fluorinated monoclinic HfO2(001), with 7.6 bridging F per nm², Cl atom (bonded to Hf of the surface) of reacted HCl (split into Cl (on Hf) and H (on O)), coverage 0.95 per nm² by PBEsol ΔSCF on r2SCAN+rVV10 geometries (remark: its lab check passed, but had no case like this; one of several forms of this termination; the surface is metastable, as it has a lower form; other products may be lower) => Cl 2p3/2 binding energy (referenced to the vacuum level of the adsorbate-free surface, calibrated to one measured line) 203.71 eV